First-principles data

formula & case & theory & remark & Bader atomic charge q(Si) in the electronic ground state [e] & final-state partial charge on Si from Bader analysis, including the charge of the core hole [e] \\
\hline
bare Pnma-NiSi(010) (shortest cell edge along b) & surface Si atom (bonded to 3 Ni, and to 2 O of the adsorbate; 0.3 Å above the adsorbate-free surface's top heavy atom) beside reacted O3 (split into O (on Si) and 2 × O (on Ni and Si)), coverage 0.89 per nm² & r2SCAN on r2SCAN+rVV10 geometries & the thin slab distorts; the surface is metastable, as it has a lower form; other products may be lower & 1.76 & 1.23 \\